DFT results

Calculations on the Mg_Cu + H_i defect complex in cubic copper (Cu) (space group Fm-3m) (108-site cell, d_pair = 2.02 Å, 4 host neighbors in common, CN(H–Cu) = 5) with RPBE on rescaled r2SCAN geometries (remark: not checked against measurements) yield a binding energy of the complex (positive if association is favoured) of -0.004 eV.